We ran PBE on ZrNbSiN (R3m) and found that its DOS within ~0.2 eV of EF is 0.372 states/eV per atom and its average Fermi velocity is 4.248 10⁵ m/s.
When tetragonal TaRu (relaxed from Cmmm) is calculated with r2SCAN, the DOS within ~0.2 eV of EF is 0.919 states/eV per atom, the average Fermi velocity is 5.214 10⁵ m/s and the energy relative to the P4/mmm phase is 1.83 meV per atom.
When δ1-molybdenum mononitride (biaxially strained by -3% in the (101̄0) plane, cell otherwise fixed) is calculated with PBEsol, the DOS within ~0.2 eV of EF is 0.481 states/eV per atom, the average Fermi velocity is 6.858 10⁵ m/s, the E_strained − E_unstrained is 57.52 meV per atom and the half-trace of the in-plane stress tensor (compression negative) is -33.36 GPa.
When PbGe₃ (No. 156) (using the SnGe₃ cell parameters) is calculated with LDA, the DOS within ~0.2 eV of EF is 0.118 states/eV per atom.
When In₂PSb (No. 160) is calculated with rSCAN, the DOS within ~0.2 eV of EF is 0.033 states/eV per atom.
We ran PBEsol on PtNi₃Ge₂Si₂ (No. 6) ((001) in-plane biaxial strain of +1.5%) and found that its DOS within ~0.2 eV of EF is 0.299 states/eV per atom.
When ZrCo2Sn (Fm-3m) (on the lattice of TiCo2Sn) is calculated with vdW-DF-C09 (remark: doubtful: the smearing may have much effect on the result), the DOS within ~0.2 eV of EF is 0.828 states/eV per atom, the average Fermi velocity is 2.224 10⁵ m/s, the spin polarization near the Fermi level is -20.44 % and the largest local magnetic moment (spin contribution) is 0.730 μB.
When NiPdCu₂In₂ (No. 187) is calculated with PBE, the DOS within ~0.2 eV of EF is 0.417 states/eV per atom.